DFT (r2SCAN) gives neutral antisite Sn on the Ir sublattice in Sn₄Ir₄Sr₃ [I-42m] (supercell size: 33 atoms, reference: pure elements) a formation enthalpy of 1.23 eV.
hybrid DFT (HSE06) gives a neutral vacancy on the Cd sublattice (site 4 of 4) in ZnCd₂MgO₄ [Cm] (supercell size: 32 atoms, reference: pure elements) (remark: doubtful: it includes the strain energy of another functional's geometry) a formation enthalpy of 5.74 eV.
optB88-vdW gives a neutral vacancy on the Mn sublattice (site 1 of 2) in Mn₃Rb₂Se₄ [Ibam] (supercell size: 36 atoms, reference: pure elements) (remark: not the ground state; doubtful: it includes the strain energy of another functional's geometry) a formation enthalpy of 0.82 eV.
DFT (PBEsol) predicts that a neutral Pd interstitial in Sn₄PdPt [P4/mmm] (supercell size: 24 atoms, reference: pure elements) has a formation enthalpy of 0.40 eV.
DFT (PBEsol) gives a neutral vacancy on the Hg sublattice in RhHgF₆ [R-3] (supercell size: 32 atoms, reference: pure elements) a formation enthalpy of 2.34 eV.
DFT (PBEsol) gives a neutral vacancy on the In sublattice in InSc₂N₃ [P2/m] (supercell size: 24 atoms, reference: pure elements) (remark: doubtful) a formation enthalpy of 4.93 eV.
DFT (PBEsol) predicts that neutral antisite Ru on the Al sublattice (site 1 of 3) in Al₅FeRu₄ [P4/mmm] (supercell size: 40 atoms, reference: pure elements) (remark: doubtful) has a formation enthalpy of 2.09 eV.
r2SCAN+rVV10 gives a neutral Ag-on-Sc antisite in ScHfAg4 [P4/mmm] (24-atom cell, from the pure elements) (remark: doubtful: it includes the strain energy of another functional's geometry) a formation enthalpy of 1.72 eV.
DFT (PBEsol) predicts that a neutral Cd interstitial in HgCd₂Te₃ [C2] (supercell size: 24 atoms, reference: pure elements) has a formation enthalpy of 0.86 eV.
DFT (r2SCAN) gives a neutral vacancy on the Sr sublattice (next to 6 Ca and 8 Sr) in Ca₄Sr₃ [I4/mmm] (Ca-rich case, periodic cell with 35 atoms) a formation enthalpy of 1.04 eV.
DFT (r2SCAN) predicts that a neutral vacancy on the Mg sublattice in HgCd₂MgS₄ [Pm] (supercell size: 32 atoms, reference: pure elements) has a formation enthalpy of 6.24 eV.
hybrid DFT (HSE06) predicts that a neutral vacancy on the Ag sublattice in Ag₃BaTe₃ [R-3] (supercell size: 28 atoms, reference: pure elements) (remark: doubtful: it includes the strain energy of another functional's geometry) has a formation enthalpy of 1.50 eV.